Calculated properties

GeCu₂O₄ in C2/c, #15, Au incorporated on the Cu sublattice (AuCu), sublattice concentration 1/8 / SCAN+rVV10 (remark: doubtful: the moment doesn't fit the electron count, so bands are partly filled on this k-mesh) / net spin moment of the cell 0.906 μB / largest spin moment on one atom 0.668 μB